Computed values

Calculations on zinc-blende-type GaN alloyed with Mg and Ti at cation fractions of 4.17% and 4.17%, respectively (zero pressure, one Ga₄₄Mg₂Ti₂N₄₈ SQS) with PBEsol (remark: not checked against measurements) yield an a-axis length of 4.510 Å.